{"formula": "monoclinic Tl5ScO4", "sg": "P2/c", "xc": "r2SCAN+rVV10", "density [g/cm³]": 9.38, "energy above competing phases [meV/atom]": 68, "cohesive energy [eV/atom]": 4.16}
{"formula": "VIrSb", "sg": "F-43m", "xc": "DFT-r2SCAN", "volume [Å³ per atom]": 18.8}